- β-Si3N4(0001) with surface densities of 6.0 nm⁻² for NH2 and 6.0 nm⁻² for NH, band of the scissor of NH2 bonded to Si (one mode per cell) at the reacting site after the step N-MoCl4* + NH3 → N-MoCl3(NH2)* + HCl (earlier: MoCl5 binds at N-H and loses Cl as HCl; one surface proton had also moved), simulation cell of 1.5 nm²: GGA-PBEsol (remark: not checked against measurements; the product may have lower forms) infrared intensity per cell for polarization perpendicular to the surface 18 km/mol